Simulation summary

Crystal & Space group & Case & Theory & Remark & Result \\
\hline
Pt8Pd & - & (110) film, about 12 Å thick ({100} on the underlying cubic axes), with Ir for the outermost Pt & DFT (PBEsol) & - & near-Fermi-level density of states (DOS, window half-width ≈ 0.2 eV) 1.546 states/eV per atom \\
Fe$_{4}$P$_{2}$O$_{11}$ & No. 2 & - & DFT (r2SCAN) & not the ground state & mass per unit volume 4.227 g/cm3; avg. NN distance r$_{NN}$ 1.680 angstrom; a 5.022 angstrom; lattice parameter b 6.384 angstrom; length of lattice vector c 6.470 angstrom; mean nearest-neighbour (NN) distance of phosphorus for a coordination number of 4 1.541 angstrom \\
aluminum trichloride & - & point defect $\mathrm{Sn_{Al}}$ in a sheet, site fraction 1/8 & mBEEF & - & net spin magnetic moment per cell 1 Bohr magnetons; largest atomic spin magnetic moment 0.403 Bohr magnetons \\
Zr$_{3}$Fe$_{2}$Si$_{3}$ & No. 63 & point defect $\mathrm{Ge_{Si}}$ (next to 2 Fe and 7 Zr), site fraction 1/18 & DFT (r2SCAN) & - & a 3.850 angstrom; lattice parameter b 10.00 angstrom; length of lattice vector c 12.96 angstrom; average distance from the dopant site to its 9 nearest neighbors 2.751 angstrom; relative change in volume per atom 0.225 % \\